Relaxed structures from a DFT study of the reaction Si-N + CH3OH → Si-OCH3 + H-N of one molecule with one Si-N bond in amorphous SiOCN with 11% H (modelled as Si40O40N18C10H14)

They can include metastable forms, forms that only their symmetry keeps from distorting, and reference structures, such as a clean host or a free molecule. Many lattices were held, and may come from another functional. Learned potentials proposed many of the starting structures, and made any amorphous part.

A cell of the film with the gas or its products, at a minimum along the reaction's path (11 C, 18 H, 18 N, 41 O and 40 Si atoms), relaxed in r2SCAN+rVV10:
128
Lattice="11.8071 -0.0246 -0.1788 -0.0242 11.4162 0.0065 -0.1796 0.0069 11.4107" pbc="T T T"
O 10.551 7.379 -0.119
Si 5.191 6.186 0.033
O 5.874 7.699 0.012
Si 10.025 10.117 -0.024
C 0.717 0.78 0.118
C 2.228 3.468 0.116
Si 7.684 4.747 0.424
C 3.305 6.563 0.422
Si 9.005 7.54 0.376
Si 10.755 3.919 0.531
H 3.811 10.575 0.609
N 1.517 9.33 0.713
C 4.257 9.589 0.71
O 3.975 1.251 0.822
N 6.076 5.066 1.112
Si 1.255 2.318 1.168
Si 2.934 8.401 1.198
Si 2.623 5.094 1.395
H 5.114 9.646 1.393
Si 0.666 10.651 1.446
C 9.168 4.303 1.453
N 10.828 10.004 1.49
O 11.734 3.071 1.567
H 9.033 3.357 1.994
N 9.195 7.665 2.052
H 9.28 5.098 2.204
Si 3.831 1.623 2.389
O 3.839 4.738 2.447
H 0.301 5.413 2.431
O 2.279 2.188 2.464
Si 5.375 4.209 2.471
O 5.106 2.585 2.606
Si 10.438 8.718 2.581
C 1.342 5.527 2.727
H 8.36 7.64 2.659
H 5.275 7.528 2.751
O 2.694 8.08 2.774
O 1.248 11.072 2.916
O 0.018 7.957 3.001
Si 1.42 7.259 3.379
O 3.776 0.406 3.454
H 1.529 4.789 3.518
H 8.38 1.805 3.708
N 6.385 4.392 3.803
O 6.998 7.207 3.78
C 5.64 7.665 3.77
H 6.768 5.347 3.879
H 5.565 8.727 4.032
O 9.876 9.252 4.013
Si 2.321 0.028 4.146
H 9.293 3.247 4.141
C 8.607 2.488 4.542
H 5.015 7.078 4.454
H 1.669 2.293 4.646
H 7.362 7.238 4.701
O 10.344 0.257 4.97
Si 7.04 3.384 5.035
O 1.565 7.533 4.987
O 2.538 10.059 4.977
C 1.675 1.385 5.265
Si 10.416 10.085 5.272
H 0.613 1.145 5.399
Si 1.575 8.993 5.712
Si 9.535 1.455 5.752
O 6.019 2.329 5.761
O 0.104 9.651 5.781
O 7.453 4.498 6.121
H 8.988 7.651 6.148
H 0.724 6.306 6.221
N 8.122 7.135 6.314
O 10.668 2.238 6.631
O 9.472 9.742 6.553
O 8.476 0.707 6.748
O 9.935 5.033 6.694
Si 2.32 1.918 6.948
Si 8.399 5.507 6.893
N 0.741 5.643 6.988
N 6.793 9.759 7.029
O 3.885 1.549 7.075
O 2.374 3.541 7.137
Si 5.433 1.96 7.232
O 5.593 7.307 7.191
O 2.049 8.692 7.204
O 3.558 5.885 7.315
Si 7.023 8.064 7.284
Si 8.298 10.611 7.291
Si 2.199 5.065 7.645
Si 11.199 5.138 7.712
O 4.038 10.284 7.835
O 6.049 0.644 7.956
Si 11.496 2.115 8.029
Si 5.613 10.51 8.134
N 1.196 1.302 8.169
O 5.795 3.198 8.21
Si 4.584 6.676 8.318
O 7.982 5.361 8.446
Si 2.853 9.334 8.44
N -0.046 3.74 8.791
O 10.673 6.231 8.819
N 7.549 7.904 8.92
O 8.455 10.495 8.903
O 10.645 1.154 9.025
N 2.078 5.295 9.368
C 3.681 7.975 9.351
Si 7.29 6.347 9.54
N 1.749 10.201 9.471
C 5.5 5.701 9.642
Si 1.612 0.493 9.697
Si 5.821 3.883 9.669
N 5.933 9.911 9.738
Si 7.597 9.391 9.768
O 3.061 1.22 9.884
Si 2.417 6.816 10.138
Si 0.976 4.247 10.188
N 0.863 7.569 10.157
Si 11.29 6.557 10.286
O 11.027 9.793 10.259
Si 0.744 9.229 10.513
Si 10.615 1.239 10.648
O 4.711 3.131 10.567
O 7.199 3.726 10.574
Si 4.842 8.879 10.61
O 10.144 2.763 10.899
Si 3.438 2.306 11.021
N 11.606 5.045 11.046
N 7.976 6.246 11.101
O 9.454 0.263 11.194
N 8.45 9.144 11.209

A cell of the film after the reaction (11 C, 18 H, 18 N, 41 O and 40 Si atoms), relaxed in r2SCAN+rVV10:
128
Lattice="11.8071 -0.0246 -0.1788 -0.0242 11.4162 0.0065 -0.1796 0.0069 11.4107" pbc="T T T"
O 10.529 7.299 -0.141
Si 9.993 10.072 -0.109
Si 5.173 6.168 -0.01
O 5.851 7.679 -0.017
C 0.712 0.741 0.08
C 2.233 3.427 0.099
Si 7.669 4.739 0.346
Si 8.967 7.511 0.287
C 3.282 6.533 0.383
Si 10.746 3.874 0.481
H 3.777 10.544 0.575
N 1.491 9.282 0.672
C 4.229 9.56 0.672
O 4.013 1.243 0.808
Si 1.25 2.277 1.139
N 6.069 5.053 1.073
Si 2.914 8.363 1.163
C 9.158 4.3 1.379
Si 2.608 5.063 1.361
H 5.086 9.624 1.356
N 10.797 9.964 1.415
Si 0.642 10.613 1.39
O 11.719 3.024 1.526
H 9 3.366 1.937
N 9.123 7.661 1.984
H 9.282 5.103 2.119
Si 3.841 1.609 2.372
O 2.279 2.155 2.435
Si 5.365 4.21 2.437
O 3.829 4.724 2.412
H 0.291 5.326 2.433
H 8.277 7.821 2.53
Si 10.416 8.684 2.504
O 5.113 2.583 2.61
C 1.333 5.477 2.707
O 2.66 8.039 2.738
O -0.033 7.872 2.902
O 1.225 11.042 2.859
Si 1.38 7.219 3.333
O 3.766 0.381 3.424
H 5.802 8.234 3.37
H 1.56 4.752 3.5
H 8.393 1.859 3.678
N 6.344 4.43 3.796
O 9.872 9.203 3.945
H 6.61 5.395 3.999
Si 2.297 0.003 4.093
H 9.318 3.285 4.129
C 5.662 8.415 4.444
C 8.621 2.532 4.521
H 1.615 2.261 4.612
H 5.49 9.489 4.599
H 4.772 7.864 4.774
O 10.276 0.232 4.876
O 1.475 7.522 4.942
O 2.489 10.031 4.924
Si 7.043 3.412 5.006
O 6.828 7.966 5.128
C 1.651 1.348 5.221
Si 10.361 10.065 5.207
H 0.598 1.086 5.379
H 8.736 7.201 5.511
Si 9.531 1.44 5.708
O 6.063 2.338 5.749
Si 1.52 8.981 5.673
O 0.051 9.649 5.76
O 7.445 4.606 6.031
H 0.698 6.264 6.218
N 8.533 7.066 6.508
O 9.391 9.737 6.466
O 10.719 2.143 6.582
O 8.461 0.726 6.71
O 9.945 4.739 6.758
Si 6.924 8.072 6.835
Si 2.327 1.868 6.897
O 3.9 1.524 6.976
Si 8.471 5.339 6.97
N 0.724 5.561 6.95
N 6.726 9.825 6.992
O 2.375 3.488 7.113
O 5.548 7.253 7.144
H 9.269 7.521 7.059
Si 5.434 1.954 7.203
O 2.022 8.676 7.156
Si 8.238 10.62 7.231
O 3.528 5.855 7.278
Si 2.195 5.012 7.614
Si 11.231 5.014 7.715
O 4.003 10.288 7.818
O 6.015 0.664 7.993
Si 11.526 2.03 7.989
N 1.226 1.23 8.124
Si 5.585 10.513 8.118
O 5.771 3.22 8.151
Si 4.562 6.654 8.275
Si 2.835 9.306 8.397
O 7.965 5.26 8.472
N 7.519 7.871 8.701
N -0.006 3.646 8.786
O 10.663 6.147 8.772
O 8.454 10.47 8.833
O 10.66 1.089 8.984
N 2.071 5.253 9.336
C 3.656 7.947 9.31
Si 7.242 6.377 9.435
N 1.732 10.155 9.441
Si 5.8 3.876 9.624
C 5.47 5.686 9.601
Si 7.581 9.309 9.613
Si 1.618 0.443 9.669
N 5.923 9.871 9.696
O 3.063 1.17 9.876
Si 2.401 6.782 10.096
N 0.837 7.52 10.108
Si 0.997 4.193 10.17
Si 11.276 6.499 10.248
O 11.009 9.739 10.197
O 4.685 3.116 10.507
O 7.168 3.686 10.537
Si 0.726 9.18 10.469
Si 10.61 1.196 10.604
Si 4.83 8.858 10.568
O 10.132 2.719 10.85
Si 3.443 2.272 10.998
N 11.61 4.993 11.006
N 7.93 6.238 11.008
O 9.44 0.225 11.137
N 8.432 9.088 11.083

A cell of the film with the gas or its products, at a minimum along the reaction's path (11 C, 18 H, 18 N, 41 O and 40 Si atoms), relaxed in r2SCAN+rVV10:
128
Lattice="11.8071 -0.0246 -0.1788 -0.0242 11.4162 0.0065 -0.1796 0.0069 11.4107" pbc="T T T"
O 10.654 7.374 -0.052
Si 5.295 6.208 0.034
O 5.974 7.722 0.017
Si 10.127 10.133 -0.023
C 0.822 0.798 0.124
C 2.338 3.483 0.13
Si 7.792 4.773 0.421
C 3.408 6.579 0.432
Si 9.093 7.565 0.385
Si 10.865 3.932 0.545
H 3.915 10.599 0.617
N 1.624 9.355 0.71
C 4.362 9.612 0.715
O 4.123 1.297 0.841
N 6.19 5.098 1.129
Si 1.366 2.333 1.18
Si 3.035 8.42 1.198
Si 2.728 5.11 1.405
H 5.224 9.669 1.392
Si 0.772 10.671 1.447
C 9.275 4.331 1.456
N 10.932 10.024 1.492
O 0.033 3.101 1.76
H 9.132 3.389 2.003
N 9.234 7.723 2.074
H 9.388 5.129 2.203
Si 3.957 1.658 2.407
O 2.398 2.208 2.473
Si 5.485 4.254 2.494
O 3.949 4.772 2.462
H 0.409 5.383 2.465
O 5.23 2.628 2.648
H 8.383 7.952 2.604
Si 10.532 8.741 2.584
C 1.451 5.528 2.745
O 2.769 8.093 2.769
H 5.486 7.547 2.921
O 1.364 11.091 2.914
O 0.085 7.931 2.983
Si 1.501 7.265 3.376
O 3.895 0.432 3.464
H 1.667 4.803 3.541
H 8.495 1.767 3.687
C 5.597 8.128 3.84
H 4.944 9.002 3.791
N 6.476 4.442 3.854
O 6.982 8.515 3.915
H 6.819 5.385 4.032
O 9.985 9.284 4.014
Si 2.434 0.047 4.149
H 9.382 3.231 4.101
C 8.704 2.468 4.508
H 7.05 9.265 4.526
H 1.759 2.303 4.652
H 5.306 7.508 4.698
O 10.457 0.275 4.968
Si 7.155 3.366 5.04
O 1.651 7.555 4.979
O 2.659 10.071 4.968
C 1.781 1.397 5.272
H 8.293 7.318 5.334
Si 10.528 10.101 5.284
H 0.724 1.141 5.412
Si 9.644 1.469 5.747
Si 1.685 9.012 5.708
O 6.114 2.324 5.756
O 0.227 9.689 5.771
O 7.629 4.426 6.141
H 0.809 6.337 6.246
N 8.186 7.099 6.323
O 10.772 2.253 6.633
O 9.597 9.782 6.566
O 8.575 0.733 6.742
O 10.055 5.027 6.716
Si 8.517 5.511 6.89
Si 2.421 1.945 6.955
N 0.843 5.693 7.027
N 6.91 9.777 6.994
O 3.985 1.579 7.095
O 2.462 3.571 7.127
Si 5.538 1.971 7.237
O 5.632 7.43 7.229
O 2.158 8.706 7.199
O 3.664 5.903 7.329
Si 7.131 8.067 7.252
Si 8.413 10.632 7.286
Si 2.299 5.091 7.657
Si 11.3 5.168 7.741
O 4.139 10.295 7.828
O 6.149 0.648 7.949
Si 11.597 2.141 8.035
Si 5.719 10.509 8.113
N 1.304 1.333 8.181
O 5.912 3.21 8.209
Si 4.671 6.717 8.333
O 8.086 5.38 8.441
Si 2.951 9.352 8.44
N 0.059 3.761 8.808
O 10.757 6.24 8.862
N 7.673 7.915 8.89
O 8.547 10.521 8.899
O 10.75 1.176 9.031
N 2.187 5.31 9.383
C 3.76 7.998 9.372
Si 7.4 6.371 9.528
N 1.842 10.221 9.466
C 5.607 5.729 9.64
Si 1.714 0.512 9.704
Si 5.926 3.91 9.661
Si 7.704 9.396 9.747
N 6.037 9.906 9.717
O 3.168 1.226 9.911
Si 1.084 4.262 10.2
Si 2.509 6.833 10.153
N 0.954 7.581 10.178
Si 11.384 6.57 10.322
O 11.125 9.8 10.262
Si 0.845 9.245 10.513
O 4.806 3.166 10.554
O 7.297 3.751 10.578
Si 4.94 8.899 10.61
Si 10.719 1.258 10.654
O 10.245 2.78 10.913
Si 3.551 2.328 11.031
N 8.076 6.271 11.096
O 9.558 0.279 11.197
N -0.087 5.082 11.249
N 8.553 9.159 11.196

A cell of the film with the gas or its products, at a minimum along the reaction's path (11 C, 18 H, 18 N, 41 O and 40 Si atoms), relaxed in r2SCAN+rVV10:
128
Lattice="11.8071 -0.0246 -0.1788 -0.0242 11.4162 0.0065 -0.1796 0.0069 11.4107" pbc="T T T"
O 10.655 7.358 -0.075
Si 10.104 10.127 -0.075
Si 5.29 6.228 0.011
O 5.966 7.744 0.025
C 0.809 0.804 0.09
C 2.341 3.486 0.111
Si 7.782 4.801 0.324
Si 9.085 7.556 0.313
C 3.398 6.591 0.414
Si 10.856 3.935 0.504
H 3.881 10.605 0.618
N 1.598 9.35 0.693
C 4.332 9.622 0.719
O 4.116 1.297 0.804
Si 1.355 2.337 1.15
N 6.194 5.105 1.085
Si 3.014 8.421 1.191
C 9.258 4.363 1.378
Si 2.734 5.115 1.389
H 5.187 9.683 1.405
N 10.904 10.019 1.448
Si 0.746 10.675 1.412
O 0.018 3.103 1.726
H 9.083 3.428 1.928
N 9.218 7.722 2.012
H 9.364 5.162 2.125
Si 3.946 1.654 2.371
O 2.387 2.205 2.442
O 3.966 4.773 2.432
Si 5.5 4.242 2.45
H 0.422 5.353 2.47
H 8.358 7.946 2.511
Si 10.522 8.734 2.538
O 5.223 2.617 2.604
C 1.462 5.523 2.74
O 2.757 8.099 2.763
O 0.069 7.915 2.939
O 1.323 11.107 2.88
O 3.868 0.43 3.43
Si 1.489 7.266 3.363
H 1.701 4.808 3.539
H 5.505 8.348 3.511
H 8.532 1.748 3.642
H 6.859 7.208 3.665
N 6.494 4.392 3.814
H 6.837 5.33 4.012
O 9.975 9.259 3.978
Si 2.399 0.065 4.109
H 9.383 3.235 4.051
C 6.075 7.748 4.229
C 8.726 2.456 4.461
H 1.713 2.325 4.621
H 5.394 7.01 4.675
O 2.586 10.095 4.944
O 10.436 0.253 4.95
Si 7.168 3.327 5.008
O 1.608 7.568 4.967
C 1.75 1.415 5.234
O 6.632 8.602 5.197
H 8.585 7.202 5.346
Si 10.482 10.078 5.26
H 0.697 1.147 5.383
Si 9.671 1.487 5.712
O 6.144 2.271 5.739
Si 1.645 9.023 5.7
O 0.162 9.65 5.815
O 7.632 4.37 6.124
H 6.456 10.193 6.105
H 0.783 6.335 6.236
N 8.285 7.019 6.3
O 9.491 9.795 6.515
O 10.819 2.245 6.588
O 10.047 4.914 6.736
O 8.599 0.81 6.758
Si 7.018 8.093 6.824
Si 2.405 1.949 6.914
Si 8.523 5.45 6.888
O 3.975 1.587 7.008
N 0.821 5.68 7.008
O 2.454 3.571 7.113
O 5.575 7.402 7.148
N 6.821 9.999 7.054
Si 5.503 2.043 7.218
O 2.185 8.742 7.173
O 3.626 5.922 7.308
Si 8.433 10.724 7.308
Si 2.282 5.093 7.639
Si 11.294 5.138 7.732
O 4.115 10.389 7.9
Si 11.609 2.134 8.008
O 6.091 0.803 8.101
N 1.306 1.319 8.148
O 5.817 3.345 8.115
Si 4.652 6.741 8.294
Si 5.656 10.673 8.285
O 8.042 5.359 8.421
Si 2.941 9.378 8.44
N 7.575 7.972 8.689
N 0.074 3.744 8.799
O 10.745 6.222 8.839
O 8.518 10.541 8.893
O 10.741 1.171 8.992
N 2.182 5.316 9.366
Si 7.357 6.452 9.407
C 3.759 8.024 9.357
N 1.819 10.226 9.456
Si 5.894 3.964 9.607
C 5.575 5.773 9.612
Si 1.706 0.516 9.683
Si 7.682 9.349 9.668
N 6.039 9.955 9.781
O 3.161 1.229 9.881
Si 2.507 6.842 10.131
N 0.947 7.581 10.145
Si 1.093 4.262 10.185
O 11.11 9.796 10.222
Si 11.384 6.562 10.291
O 4.794 3.173 10.492
O 7.269 3.757 10.51
Si 0.828 9.241 10.492
Si 10.707 1.259 10.618
Si 4.928 8.913 10.622
O 10.233 2.78 10.877
Si 3.55 2.335 10.998
N 8.046 6.306 10.99
N 8.549 9.134 11.114
O 9.546 0.277 11.156
N -0.083 5.079 11.225

A cell of the film with the gas or its products, at a minimum along the reaction's path (11 C, 18 H, 18 N, 41 O and 40 Si atoms), relaxed in r2SCAN+rVV10:
128
Lattice="11.8071 -0.0246 -0.1788 -0.0242 11.4162 0.0065 -0.1796 0.0069 11.4107" pbc="T T T"
Si 10.028 10.056 -0.086
C 2.235 3.408 0.05
Si 5.189 6.118 -0.037
O 5.864 7.647 -0.018
C 0.723 0.72 0.055
Si 7.687 4.685 0.34
Si 9.014 7.476 0.304
C 3.305 6.504 0.352
Si 10.764 3.857 0.464
H 3.777 10.522 0.504
N 1.517 9.266 0.647
C 4.246 9.548 0.627
O 4.024 1.228 0.77
N 6.081 4.998 1.035
Si 1.265 2.26 1.105
Si 2.936 8.339 1.128
Si 2.624 5.038 1.328
H 5.101 9.663 1.304
C 9.169 4.241 1.374
N 10.829 9.942 1.431
Si 0.671 10.591 1.381
O 11.742 3.009 1.503
H 9.03 3.292 1.909
N 9.187 7.602 1.991
H 6.18 7.823 1.983
H 9.275 5.03 2.131
Si 3.858 1.593 2.336
O 2.297 2.139 2.398
Si 5.384 4.19 2.425
O 3.843 4.696 2.381
H 0.304 5.35 2.374
H 8.324 7.64 2.546
Si 10.443 8.654 2.52
O 5.129 2.561 2.58
C 1.347 5.467 2.664
O 2.703 8.018 2.704
O 1.264 11.018 2.844
O 6.349 7.535 2.897
O 0.019 7.887 2.933
Si 1.428 7.198 3.313
O 3.792 0.364 3.39
H 5.015 9.074 3.445
H 1.54 4.729 3.454
H 8.38 1.704 3.618
N 6.373 4.385 3.782
C 5.892 8.541 3.82
H 6.687 5.343 3.946
H 9.279 3.16 4.032
O 9.874 9.174 3.958
H 6.69 9.262 4.036
Si 2.31 11.396 4.083
C 8.596 2.403 4.441
H 1.656 2.236 4.583
H 5.604 8.026 4.737
O 10.341 0.192 4.889
O 1.571 7.483 4.918
O 2.554 10.006 4.902
Si 7.045 3.309 4.965
C 1.678 1.328 5.199
Si 10.42 10.023 5.211
H 0.62 1.072 5.338
H 8.745 7.484 5.59
Si 1.587 8.944 5.64
Si 9.535 1.394 5.672
O 6.013 2.253 5.68
O 0.119 9.607 5.698
O 7.512 4.355 6.083
H 0.729 6.259 6.161
N 8.083 7.04 6.218
O 9.487 9.695 6.495
O 10.672 2.172 6.555
O 9.955 4.982 6.616
O 8.48 0.656 6.68
Si 8.411 5.449 6.8
Si 2.324 1.866 6.882
N 0.751 5.602 6.933
O 3.887 1.492 7.014
N 6.809 9.71 6.958
O 2.377 3.49 7.063
O 5.576 7.301 7.145
O 2.056 8.645 7.134
Si 5.437 1.899 7.16
Si 7.041 8.004 7.179
Si 8.311 10.558 7.226
O 3.567 5.832 7.254
Si 2.207 5.013 7.578
Si 11.204 5.089 7.645
O 4.047 10.226 7.773
O 6.051 0.587 7.895
Si 11.497 2.06 7.957
N 1.205 1.253 8.108
O 5.797 3.148 8.125
Si 5.626 10.448 8.063
Si 4.586 6.634 8.254
O 7.981 5.316 8.354
Si 2.857 9.281 8.375
N -0.044 3.684 8.72
O 10.67 6.168 8.764
N 7.569 7.848 8.83
O 8.464 10.446 8.841
O 10.653 1.095 8.958
N 2.085 5.234 9.303
C 3.677 7.92 9.293
N 1.748 10.145 9.405
Si 7.304 6.298 9.454
Si 1.616 0.437 9.635
Si 5.826 3.836 9.582
C 5.51 5.658 9.572
Si 7.61 9.325 9.686
N 5.944 9.842 9.669
O 3.069 1.15 9.839
Si 0.981 4.185 10.117
Si 2.416 6.757 10.071
N 0.864 7.509 10.09
Si 11.295 6.494 10.225
O 11.028 9.73 10.199
Si 0.746 9.169 10.445
O 4.707 3.09 10.473
O 7.204 3.671 10.486
Si 4.844 8.824 10.539
Si 10.622 1.178 10.58
O 10.153 2.702 10.833
Si 3.452 2.255 10.957
N 11.616 4.983 10.982
N 7.978 6.191 11.024
O 9.461 0.204 11.133
N 8.454 9.079 11.14
O 10.385 7.317 11.247

A cell of the film with the gas or its products, at a minimum along the reaction's path (11 C, 18 H, 18 N, 41 O and 40 Si atoms), relaxed in r2SCAN+rVV10:
128
Lattice="11.8071 -0.0246 -0.1788 -0.0242 11.4162 0.0065 -0.1796 0.0069 11.4107" pbc="T T T"
C 0.712 0.842 0.045
C 2.259 3.547 0.095
Si 7.807 4.914 0.186
Si 9.067 7.619 0.164
C 3.399 6.663 0.341
Si 10.772 4.016 0.373
N 1.547 9.419 0.631
C 4.295 9.716 0.636
H 3.838 10.704 0.583
N 6.335 5.458 0.889
Si 1.184 2.376 1.057
Si 2.973 8.501 1.115
O 4.348 1.905 1.237
C 9.211 4.439 1.277
Si 2.762 5.127 1.279
H 5.15 9.753 1.322
O 11.689 3.164 1.444
N 10.818 10.025 1.373
Si 0.65 10.686 1.403
H 9.039 3.501 1.819
H 6.159 5.26 1.861
N 9.161 7.71 1.874
H 9.337 5.238 2.018
O 4.092 4.578 2.09
O 2.013 2.037 2.405
H 8.291 7.85 2.384
Si 10.453 8.714 2.441
H 0.54 5.215 2.462
H 6.658 3.165 2.564
Si 3.583 1.727 2.66
C 1.559 5.529 2.69
O 2.682 8.169 2.682
O 0 7.881 2.857
O 1.113 10.975 2.948
O 3.635 0.243 3.291
H 4.795 6.819 3.301
Si 1.447 7.277 3.27
N 6.442 3.754 3.369
H 8.795 1.82 3.546
Si 4.761 4.108 3.497
H 1.88 4.89 3.527
O 4.023 2.717 3.858
O 9.897 9.23 3.889
H 9.594 3.304 4.057
Si 2.229 11.335 4.131
C 8.921 2.506 4.398
C 4.951 6.564 4.357
O 4.513 5.22 4.632
H 6.009 6.665 4.616
H 1.384 2.122 4.721
Si 7.293 3.297 4.814
O 10.489 0.219 4.874
O 1.567 7.498 4.891
O 2.529 9.972 4.946
H 4.359 7.239 4.971
Si 10.438 10.043 5.172
C 1.694 1.261 5.33
H 8.603 7.68 5.315
O 7.583 4.66 5.616
H 0.743 0.838 5.671
Si 9.771 1.47 5.658
O 6.332 2.345 5.735
Si 1.566 8.919 5.682
O 0.082 9.531 5.742
H 0.726 6.276 6.082
N 8.092 7.257 6.083
O 9.448 9.789 6.419
O 10.931 2.222 6.53
O 8.639 0.817 6.641
O 9.963 5.109 6.575
Si 8.416 5.638 6.575
Si 2.463 2.007 6.905
N 0.765 5.733 6.936
N 6.814 9.918 6.869
O 4.042 1.709 6.957
O 2.423 3.643 6.99
Si 5.595 2.08 7.149
O 5.571 7.528 7.094
Si 7.052 8.205 7.067
O 3.575 6.025 7.245
O 2.071 8.71 7.177
Si 8.338 10.726 7.158
Si 2.242 5.156 7.556
Si 11.207 5.219 7.628
O 4.055 10.417 7.735
O 6.139 0.761 7.914
Si 5.647 10.631 8.005
O 5.873 3.356 8.09
O 7.875 5.475 8.088
Si -0.134 2.218 8.166
Si 4.616 6.831 8.217
N 1.45 1.492 8.284
Si 2.889 9.443 8.361
N 0.008 3.833 8.72
O 10.681 6.304 8.745
N 7.614 8.027 8.694
O 8.497 10.609 8.767
O 10.767 1.208 8.909
N 2.15 5.373 9.293
Si 7.357 6.461 9.275
C 3.723 8.103 9.282
N 1.808 10.311 9.412
C 5.561 5.854 9.512
Si 5.843 4.03 9.552
Si 7.636 9.479 9.593
N 5.981 10.029 9.596
Si 1.744 0.589 9.791
Si 1.047 4.332 10.111
Si 2.481 6.911 10.056
N 0.921 7.654 10.059
O 11.074 9.87 10.144
Si 11.347 6.645 10.19
O 3.193 1.144 10.332
O 4.711 3.275 10.421
O 7.239 3.837 10.417
Si 0.793 9.317 10.42
Si 10.646 1.306 10.525
Si 4.883 9.05 10.499
O 10.174 2.84 10.749
N 8.178 6.324 10.76
N 8.494 9.214 11.031
O 9.482 0.333 11.072
N -0.14 5.161 11.131
Si 3.58 2.478 11.198
O 10.476 7.491 11.236
Si 5.121 6.405 11.297
O 5.797 7.914 11.268
Si 9.878 10.191 11.25

A cell of the film after the reaction (11 C, 18 H, 18 N, 41 O and 40 Si atoms), relaxed in r2SCAN+rVV10:
128
Lattice="11.8071 -0.0246 -0.1788 -0.0242 11.4162 0.0065 -0.1796 0.0069 11.4107" pbc="T T T"
C 0.713 0.844 0.045
C 2.258 3.548 0.097
Si 7.807 4.919 0.191
Si 9.064 7.622 0.164
C 3.4 6.663 0.34
Si 10.773 4.019 0.374
N 1.549 9.42 0.63
C 4.295 9.717 0.634
H 3.838 10.705 0.584
N 6.342 5.477 0.894
Si 1.183 2.377 1.057
Si 2.975 8.501 1.115
O 4.348 1.906 1.239
C 9.212 4.439 1.277
Si 2.764 5.127 1.279
H 5.152 9.753 1.318
O 11.689 3.166 1.445
N 10.818 10.026 1.374
Si 0.651 10.686 1.403
H 9.039 3.497 1.812
H 6.099 5.178 1.822
N 9.161 7.711 1.873
H 9.337 5.233 2.025
O 4.096 4.577 2.09
O 2.011 2.035 2.405
H 8.293 7.839 2.389
Si 10.454 8.713 2.44
H 0.543 5.213 2.46
H 6.643 3.13 2.576
Si 3.58 1.726 2.661
C 1.562 5.528 2.691
O 2.683 8.168 2.681
O 0.001 7.88 2.852
O 1.114 10.973 2.949
O 3.636 0.242 3.29
H 4.816 6.809 3.295
Si 1.447 7.277 3.269
N 6.438 3.741 3.368
H 8.803 1.833 3.543
Si 4.759 4.105 3.503
H 1.882 4.89 3.529
O 4.017 2.717 3.861
O 9.901 9.226 3.891
H 9.593 3.317 4.069
Si 2.232 11.331 4.132
C 8.923 2.513 4.4
C 4.962 6.561 4.354
O 4.515 5.22 4.635
H 6.019 6.657 4.619
H 1.36 2.107 4.73
Si 7.292 3.297 4.816
O 10.484 0.221 4.868
O 1.562 7.499 4.89
O 2.535 9.968 4.944
H 4.369 7.243 4.961
Si 10.44 10.046 5.17
C 1.693 1.252 5.335
H 8.622 7.688 5.33
O 7.577 4.663 5.616
H 0.754 0.813 5.689
Si 9.771 1.472 5.657
O 6.332 2.346 5.739
Si 1.566 8.92 5.681
O 0.086 9.541 5.742
H 0.723 6.276 6.081
N 8.093 7.259 6.082
O 9.45 9.791 6.418
O 10.933 2.222 6.529
O 8.639 0.819 6.64
O 9.961 5.11 6.573
Si 8.414 5.639 6.574
Si 2.462 2.008 6.906
N 0.763 5.734 6.935
N 6.814 9.919 6.867
O 4.042 1.713 6.962
O 2.419 3.644 6.986
O 5.572 7.528 7.09
Si 7.051 8.207 7.066
Si 5.596 2.082 7.152
O 3.572 6.027 7.243
O 2.07 8.71 7.177
Si 8.339 10.727 7.157
Si 2.24 5.157 7.554
Si 11.204 5.22 7.628
O 4.055 10.418 7.732
O 6.14 0.761 7.914
Si 5.647 10.633 8.003
O 5.876 3.355 8.096
O 7.875 5.476 8.089
Si -0.134 2.219 8.166
Si 4.615 6.831 8.213
N 1.451 1.496 8.286
Si 2.888 9.444 8.36
N 0.006 3.835 8.72
O 10.68 6.306 8.745
N 7.611 8.03 8.693
O 8.497 10.611 8.767
O 10.768 1.209 8.909
N 2.149 5.375 9.292
Si 7.355 6.464 9.274
C 3.723 8.105 9.28
N 1.808 10.313 9.411
C 5.56 5.857 9.509
Si 5.845 4.034 9.556
Si 7.636 9.482 9.592
N 5.98 10.032 9.595
Si 1.746 0.591 9.792
Si 1.046 4.335 10.111
Si 2.481 6.912 10.055
N 0.921 7.655 10.059
O 11.074 9.873 10.144
Si 11.346 6.648 10.19
O 3.195 1.148 10.33
O 4.711 3.282 10.427
O 7.238 3.838 10.424
Si 0.793 9.319 10.42
Si 10.647 1.307 10.525
Si 4.883 9.053 10.496
O 10.177 2.842 10.751
N 8.173 6.328 10.762
N 8.493 9.218 11.031
O 9.484 0.335 11.073
N -0.14 5.163 11.132
Si 3.58 2.48 11.199
O 10.474 7.494 11.234
Si 5.123 6.41 11.294
O 5.797 7.918 11.263
Si 9.878 10.192 11.25
